Calculated properties

Within hybrid DFT (HSE06), orthorhombic PuGe [Pnma] (ε_biax = +1% in the (100) plane) is found to have a computed band gap Eg of 0.00 eV. Within DFT (PBEsol), rhombohedral W2NiAl3 [R-3m] is found to have a computed band gap Eg of 0.00 eV.